| crystal | system | functional | remark | net Pt GPC at 100 °C [atoms/nm²] | net Si GPC at 100 °C [atoms/nm²] | net Pt GPC at 200 °C [atoms/nm²] | net Si GPC at 200 °C [atoms/nm²] | net Pt GPC at 300 °C [atoms/nm²] | net Si GPC at 300 °C [atoms/nm²] |
|---|---|---|---|---|---|---|---|---|---|
| thermal ALD of PtSi on Si-terminated PtSi(011) (axes b < a < c) from Pt(MeCp)(CH3)3, then SiH3N(CH3)2 | doses: 10 Pa for 2 s then 100 Pa for 10 s, with 5 s purges | a mean-field microkinetic model on r2SCAN+rVV10//rev-vdW-DF2 (worse than guessing on published processes) | this model missed its lab check; growth from the precursor alone may be false; the model has no sink for the precursor's carbon, so any that stays limits growth; saturation is unsure, as dense layers rebuild the surface; no growth of PtSi, with solid SiC favoured; that may be false, as this functional puts deposition too far uphill | 0.00 | 0.00 | 0.00 | 0.00 | 0.00 | 0.00 |